Simulation summary

CrCu7 (Fm-3m, No. 225), neutral Cr on the Cu site (next to 12 Cu), supercell of 32 atoms; DFT-PBEsol; electronic density of states near the Fermi level (within about 0.4 eV) 0.461 states/eV per atom; spin polarisation near the Fermi level 3.18 %; total spin magnetic moment of the cell 20.16 μ_B; highest spin magnetic moment among all atomic sites 3.251 μ_B
ordered Sn0.125Si0.375Ge0.5 (Pm, No. 6), P-on-Ge substitution (site 6 of 8), substituted fraction x = 1/16; DFT-r2SCAN; calculated HOMO-LUMO gap 0.000 eV